DFT results

Within DFT (r2SCAN), Ba₃Pt₂ScO₉ [P3̄m1] is found to have a barium 5p occupation number per atom of 5.9, a centroid of the occupied Ba 5p PDOS (EF = 0) of -10.94 eV, a platinum 5d occupation number per atom of 7.5, a centroid of the occupied Pt 5d PDOS (EF = 0) of -4.44 eV, a scandium 3d occupation number per atom of 1.3 and a centroid of the occupied Sc 3d PDOS (EF = 0) of -3.47 eV.

TlZnInCl6 [P312] was studied in r2SCAN+rVV10, where its normalized first moment of the occupied In 5s projected density of states about the VBM equals -6.78 eV, its indium 5p occupation number per atom equals 1.4, its chlorine 3p occupation number per atom equals 5.5 and its normalized first moment of the occupied Cl 3p projected density of states about the VBM equals -2.10 eV.

Iridium-193 Mössbauer spectra of SnIrTe [P2₁] was studied in DFT (r2SCAN), where its mean isomer shift δ with respect to metallic iridium equals -0.63 mm/s.

C₂₃H₁₄O [P1̄] was studied in r2SCAN+rVV10 shifted to the HSE06 gap, where its computed absorption edge offset above Eg equals 0.03 eV, its direct-transition absorption onset at α = 10 × 10⁴ cm⁻¹ equals 2.52 eV, its direct absorption coefficient at 589 nm equals 0.00 per μm and its theoretical maximum power conversion efficiency of a 0.5 μm thick solar cell from direct absorption equals 12.0 %.

BaMg₂Sn₂ [I4/mmm] was studied in DFT (r2SCAN), where its plasma energy ħω_p equals 1.98 eV, its root-mean-square Fermi velocity equals 4.68 ×10⁵ m/s, its ρλ equals 63.4 ×10⁻¹⁶ Ω m², its lowest plasma frequency ωp equals 1.93 eV, its Drude plasma energy (maximum over directions) equals 2.01 eV and its product of bulk resistivity and mean free path (ρ0λ) along the optimal axis equals 63.1 ×10⁻¹⁶ Ω m².

Within DFT (r2SCAN), TaRu₆Ga₅ [Cmmm] (remark: metallic, and in good metals electrons carry most of the heat) is found to have a B/G ratio of 2.16, a longitudinal speed of sound of 5.81 km s⁻¹, a transverse elastic wave velocity vt of 3.11 km s⁻¹, a vm of 3.47 km s⁻¹, a Debye temperature θD of 431 K and a theoretical minimum κL of 1.2 W m⁻¹ K⁻¹.

FeI₂Br [Imm2] was studied in r2SCAN+U+rVV10, where its E_above_hull equals 137 meV atom⁻¹, its volumetric mass density equals 4.73 g cm⁻³ and its energy of formation including the spin-orbit interaction equals -0.332 eV atom⁻¹.

Ca₂Pd₂Au [Immm] was studied in DFT (r2SCAN), where its Ca 3d PDOS at EF (states/eV/Ca atom) equals 0.19, its Pd 4d PDOS at EF (states/eV/Pd atom) equals 0.12 and its Au 5d PDOS at EF (states/eV/Au atom) equals 0.072.